DFT results

r2SCAN, against HSE06's band edges predicts that the carbon interstitial in ordered Zr$_{0.75}$Ti$_{0.25}$O$_{2}$ (I$\bar{4}$2m, no. 121) has a donor level below the CBM of 1.68 eV and a deepest defect energy level (above the VBM or below the CBM, whichever is closer) of 2.14 eV.
derived from a search for surface states (r2SCAN) gives zinc-blende InP a bulk bandgap retention at the surface with a semilocal functional of 100 %.
r²SCAN gives interstitial Cu in HgCd5O6 (C2/m) a single-atom copper binding energy in the host of -1.61 eV, a ΔV on adding one Cu atom of 20.4 Å3 and a net cell magnetic moment change ΔM for one added Cu atom of 0.00 μB.
r2SCAN+rVV10 gives SrAg4Ga2 (Cmmm) a magnetic moment of 0.0 μ_B/atom.
r2SCAN+rVV10 predicts that Mg$_{3}$P$_{2}$ (P$\bar{3}$m1, no. 164) has a ρ of 2.32 g cm⁻³, a signed distance to the hull of all other phases (positive above) of 28 meV/atom and a cohesive energy per atom of 3.29 eV atom⁻¹. In the lab, Mg3P2 (Ia-3) shows a density of 2.02 g/cm³.
HSE gives Pb7MgTi8O24 (Pm-3m) a formation energy of -2.4 eV atom⁻¹.
r2SCAN+rVV10 gives interstitial Ni in In3GaBi4 (P-43m) a ΔV on adding one Ni atom of -90.4 Å3 and a net cell magnetic moment change ΔM for one added Ni atom of 0.00 μB.
r²SCAN predicts that Ga$_{4}$SiC$_{4}$ (P6$_{3}$mc, no. 186) (remark: no self-trapped carrier was found) has an energy gain upon hole self-trapping of 0.00 eV.
r²SCAN predicts that a neutral Bi vacancy in Bi3O3S (R-3) (Bi-rich) has a formation enthalpy of -0.7 eV.
HSE predicts that AgZn$_{2}$GaSe$_{4}$ (I$\bar{4}$2m, no. 121) has a calculated direct band gap of 1.88 eV.
r2SCAN+rVV10 gives SiAs$_{4}$Se$_{8}$ (F$\bar{4}$3m, no. 216) a formation energy of -0.2 eV atom⁻¹.
r2SCAN+U predicts that the (01$\bar{1}$) GeV$_{2}$O$_{6}$ surface (P$\bar{1}$, no. 2) has a H$_{2}$O adsorption energy at a metal or metalloid cation site of -0.78 eV, a NH$_{3}$ adsorption energy at a metal or metalloid cation site of -1.18 eV and an E$_{ads}$(H$_{2}$O) − E$_{ads}$(NH$_{3}$) on a metal or metalloid ion of 0.40 eV.
HSE predicts that Ba$_{3}$Sn$_{2}$ (P4$_{3}$2$_{1}$2, no. 96) has a calculated direct band gap of 0.94 eV.
r²SCAN predicts that the (100) HfWTc$_{2}$ surface (Fm$\bar{3}$m, no. 225) has an E$_{vac}$ − E$_{F}$ of 3.5 eV.
r²SCAN predicts that Mo12CrSi23 (P1) has a largest local moment of 2.92 μB, a magnetic polarization J of 0.07 T, a spin polarization ratio at the Fermi energy (absolute value) of 38 % and a magnetic energy difference ΔE = E$_{other}$ − E$_{FM}$ (lowest-energy other order) of 6 meV per magnetic atom.
the study of doping limits (r2SCAN+rVV10, against HSE06's band edges) gives orthorhombic Cu$_{2}$ZnSiSe$_{4}$ an n-type Fermi-level pinning position below the conduction band edge of 1.101 eV and a p-type pinning level E$_{pin}$ − E$_{VBM}$ of 0.01 eV.
r²SCAN gives Ca3Ga2Sn2 (Immm) a bulk modulus B of 46 GPa.
r2SCAN, with faces that a learned potential relaxed and DFT didn't gives orthorhombic MnCoSi a formation energy of a 5 nm nanoparticle from MLIP-relaxed slabs (no DFT relaxation) of -0.245 eV atom⁻¹.
r²SCAN predicts that Mg3ZnO4 (P-43m) has a ρ of 3.55 g cm⁻³, a signed distance to the hull of all other phases (positive above) of 107 meV/atom and a cohesive energy per atom of 4.78 eV atom⁻¹.
r²SCAN predicts that Cu$_{2}$ZrTe$_{3}$ (C2/m, no. 12) has a mean atomic volume of 25 Å³/atom.
r²SCAN predicts that the (010) LaNi$_{2}$PtB surface (Imma, no. 74) (NSP calculation) has a surface energy σ of 1.7 J m-2.
r2SCAN, for its lowest face gives Fe$_{3}$Ir$_{8}$ (C2/m, no. 12) an E$_{surf}$ of 2.31 J m-2 and a work function of 5.22 eV.
r²SCAN predicts that Rb$_{2}$O$_{2}$ (Immm, no. 71) has a mean atomic volume of 22 Å³/atom.
BEEF-vdW gives gadolinium aluminum garnet (Gd$_{3}$Al$_{5}$O$_{12}$) a mean atomic volume of 11 Å³/atom.
r²SCAN gives Sm$_{5}$Si$_{3}$C (P6$_{3}$/mcm, no. 193) a formation energy of -0.6 eV atom⁻¹.
r2SCANh gives NaCu$_{11}$(PO$_{4}$)$_{4}$ (Cm, no. 8) a mean atomic volume of 12 Å³/atom.
r²SCAN predicts that CaZnGe (P6$_{3}$/mmc, no. 194) has a ρ of 4.57 g cm⁻³, a signed distance to the hull of all other phases (positive above) of -71 meV/atom, a cohesive energy per atom of 3.10 eV atom⁻¹ and an electronic DOS g(E$_{F}$) of 0.09 per eV per atom.
r²SCAN gives the fluorine interstitial in Nb$_{3}$AlC (Cmcm, no. 63) a single-atom fluorine binding energy in the host of 1.66 eV, a ΔV on adding one F atom of 7.4 Å3 and a net cell magnetic moment change ΔM for one added F atom of 0.00 μB.
r²SCAN predicts that the (111) surface of Fe2BeSi (I4/mmm) has an E$_{vac}$ − E$_{F}$ of 4.4 eV.
r²SCAN gives Mn$_{4}$Ni$_{8}$Ga$_{3}$Ge (R$\bar{3}$m, no. 166) a magnetic moment of 1.2 μ_B/atom.
r²SCAN predicts that Ca3LaPd4 (P4/mmm) has a mean atomic volume of 22 Å³/atom.
r²SCAN gives the (103) CdIn$_{2}$Se$_{4}$ surface (I$\bar{4}$2m, no. 121) a surface energy σ of 0.4 J m-2.